Q: What does r2SCAN give for the (001) trirutile Cr₂TeO₆ surface (13.7 Å film)?
A: The EA is 6.11 eV.

Q: What does PBEsol give for tetragonal MgZr₂Ti in P4/mmm, no. 123?
A: The theoretical energy band gap is 0.00 eV.

Task: estimate the PET-OMat-S (machine-learned potential) result for V_As[0] (site 5 of 5) in monoclinic In₂Ga₄PAs₅ in Cm, no. 8 (36-atom cell, from the pure elements).
Answer: formation energy E_f 2.32 eV

Q: What does HSE06 give for monoclinic LaSeO₃F in P2₁/m, no. 11?
A: The theoretical minimum direct band gap is 5.929 eV.